Simulation summary

Compound & Space group & Case & Functional & Remark & Result \\
\hline
B3 Zr5 & I4/mcm & - & r²SCAN & - & E$_{form}$ -0.36 eV atom⁻¹ \\
O5 Ti2 Zn2 & C2/m & - & r²SCAN+U & - & E$_{form}$ -2.54 eV atom⁻¹ \\
Al1 B2 La1 O6 & C2/c & - & r²SCAN+rVV10 & - & calculated density 4.05 g/cm³; cohesive energy 6.93 eV atom⁻¹ \\
Cu2AuAsS4 & I-42m & (103) surface & r²SCAN+rVV10 & perhaps lowered by a distortion & E$_{surf}$ 0.46 J/m2 \\
Sn2OS3 & P-1 & - & r²SCAN+rVV10 & - & mean atomic volume 20.9 Å^3/atom \\
ordered Cs$_{0.5}$K$_{0.5}$P & P2$_1$2$_1$2$_1$ & - & HSE & - & theoretical smallest direct gap 1.68 eV; theoretical electronic band gap E$_g$ with SOC included 1.45 eV \\
CsPbVSe4 & P212121 & - & HSE & - & theoretical smallest direct gap 2.09 eV; theoretical electronic band gap E$_g$ with SOC included 1.94 eV \\
O2 Sc1 Sr1 & P4/mmm & - & r²SCAN & - & mean atomic volume 15.3 Å^3/atom \\
MgGaNOF6 & Ima2 & (101) surface & r²SCAN & - & E$_{surf}$ 0.55 J/m2 \\
Mo1 Na1 O2 & I4$_1$/amd & - & r²SCAN+U & - & E$_{form}$ -1.87 eV atom⁻¹ \\
Ag2 Ir1 O6 W1 & R$\bar{3}$ & - & r²SCAN & - & magnetic moment 0.10 μB/atom \\
La3 Nb1 S5 & P6$_3$/mcm & - & r²SCAN+rVV10 & - & mean atomic volume 22.2 Å^3/atom \\